Calculated properties

r2SCAN+rVV10 gives a neutral platinum vacancy defect (next to 1 Mn and 11 Pt) in MnPt8 [I4/mmm, tetragonal] (27-atom cell, Pt-rich growth conditions) (remark: doubtful: it includes the strain energy of another functional's geometry) a ΔEf of 1.62 eV. PET-OMat-S (machine-learned potential) predicts that a neutral P interstitial in InAl3PAs3 [Pm] (32-atom cell, from the pure elements) has a ΔEf of 2.51 eV. r2SCAN gives neutral antisite iron on the titanium sublattice in TiNbFe4 [F-43m, cubic] (24-atom cell, μi = μi(pure element)) (remark: doubtful) a ΔEf of 0.62 eV. PBEsol gives a neutral calcium vacancy defect in CaSb3 [C2/m, monoclinic] (32-atom cell, Sb-rich growth conditions) a ΔEf of 1.11 eV. r2SCAN+SOC predicts that a neutral Sn vacancy (site 7 of 7) in Sn7Ge4Si [P3m1] (36-atom cell, from the pure elements) (remark: doubtful: it includes the strain energy of another functional's geometry) has a ΔEf of 2.80 eV. LDA gives a neutral Ca-on-Zn antisite in Ca3Cu2Zn2P4 [P-3m1] (44-atom cell, from the pure elements) (remark: doubtful: it includes the strain energy of another functional's geometry) a ΔEf of -0.50 eV. r2SCAN gives a neutral Co-on-Fe antisite in FeCo2Ga4 [I4/mmm] (28-atom cell, from the pure elements) (remark: doubtful) a ΔEf of -0.27 eV. PBEsol gives neutral antisite aluminum on the platinum sublattice in YPtZnAl2 [I4mm, tetragonal] (25-atom cell, μi = μi(pure element)) a ΔEf of 1.72 eV. HSE06 predicts that neutral antisite antimony on the silicon sublattice (site 2 of 2) in La5Si2Sb [Fmmm, orthorhombic] (32-atom cell, μi = μi(pure element)) (remark: doubtful: it includes the strain energy of another functional's geometry) has a ΔEf of -1.00 eV. optB88-vdW predicts that neutral antisite scandium on the magnesium sublattice in MgScCrS4 [Imma, orthorhombic] (28-atom cell, μi = μi(pure element)) (remark: doubtful: it includes the strain energy of another functional's geometry) has a ΔEf of -0.51 eV. mBEEF gives the neutral zinc self-interstitial in Ti3Ir2Zn3 [P-62m, hexagonal] (24-atom cell, μi = μi(pure element)) (remark: doubtful: it includes the strain energy of another functional's geometry) a ΔEf of -0.37 eV. MACE-MPA-0 (machine-learned potential) gives the neutral zirconium self-interstitial in ordered Hf0.5Zr0.5Pd2In [P-6m2, hexagonal] (32-atom cell, μi = μi(pure element)) a ΔEf of 0.37 eV. r2SCAN predicts that neutral oxygen at an interstitial site in Ba2Rh [P4_2/mnm, tetragonal] (24-atom cell, Ba-rich growth conditions) has a ΔEf of -4.75 eV. r2SCAN predicts that a neutral gold vacancy defect in Mg4Pt2PdAu [R-3m, rhombohedral] (32-atom cell, μi = μi(pure element)) has a ΔEf of 0.90 eV. PET-OMat-S (machine-learned potential) predicts that neutral argon at an interstitial site in RbNaPtF6 [P312, trigonal] (27-atom cell, μi = μi(pure element)) has a ΔEf of 0.89 eV. LDA gives a neutral hafnium vacancy defect (site 2 of 2) in Hf2SnS4Se2 [Cm, monoclinic] (27-atom cell, μi = μi(pure element)) (remark: doubtful: it includes the strain energy of another functional's geometry) a ΔEf of 6.55 eV. r2SCAN predicts that a neutral silver vacancy defect in LaAu2AgAl2 [P-3m1, trigonal] (24-atom cell, μi = μi(pure element)) has a ΔEf of 0.72 eV. PBEsol predicts that a neutral zinc vacancy defect (12-fold site) in MgCu3Zn9 [P-1, triclinic] (26-atom cell, μi = μi(pure element)) has a ΔEf of 0.71 eV. r2SCAN gives neutral antisite molybdenum on the niobium sublattice (site 2 of 3) in Nb2MoN3 [P-6m2, hexagonal] (48-atom cell, μi = μi(pure element)) a ΔEf of 2.02 eV. r2SCAN+SOC gives neutral antisite magnesium on the scandium sublattice in MgY2ScC [P4/mmm, tetragonal] (40-atom cell, μi = μi(pure element)) (remark: doubtful: it includes the strain energy of another functional's geometry) a ΔEf of 0.90 eV. PBEsol gives neutral antisite calcium on the aluminum sublattice (5-fold site) in Ca2MgZn4Al3 [P-4m2, tetragonal] (30-atom cell, μi = μi(pure element)) a ΔEf of 1.22 eV. PBEsol predicts that a neutral cobalt vacancy defect (site 5 of 5) in IrCo14Ni [P4/mmm, tetragonal] (32-atom cell, μi = μi(pure element)) has a ΔEf of 2.00 eV. r2SCAN-L gives a neutral lead vacancy defect in MgPb2S3 [Immm, orthorhombic] (30-atom cell, μi = μi(pure element)) (remark: doubtful: it includes the strain energy of another functional's geometry) a ΔEf of 2.19 eV. r2SCAN predicts that neutral antisite iridium on the tungsten sublattice in NbWIr2 [Pmmm, orthorhombic] (32-atom cell, μi = μi(pure element)) has a ΔEf of -0.23 eV.